{"compound": "La2AlFeO6", "space_group": "P4/mmm, no. 123", "method": "GGA-PBE", "E_f [eV/atom]": -2.80}
{"compound": "NbSe2Br2", "space_group": "C2/m", "system": "+3.6% biaxial strain in the (001) plane", "method": "PBE+D3(BJ)", "elastic strain energy [meV atom⁻¹]": 19.88, "⟨σ∥⟩ (tension positive) [GPa]": 3.306}